1. ILa2NiOs (P-6m2, no. 187): r2SCAN net spin moment 0.1 Bohr magnetons per atom
2. Ag5Al2Fe3S10 (C222, no. 21): r2SCAN net spin moment 0.0 Bohr magnetons per atom
3. Er3Mo2B10 (P6/mmm): PBE (remark: 4f moments left out) net spin moment 0.0 Bohr magnetons per atom
4. fluorite-type purple plague: r2SCAN net spin moment 0.0 Bohr magnetons per atom